Zn$_{4}$ScNaN$_{4}$ [P2/m] by LDA -> cell volume per atom 10.9 A^3/atom
PtCuNi [F-43m] by PBEsol -> cell volume per atom 14.2 A^3/atom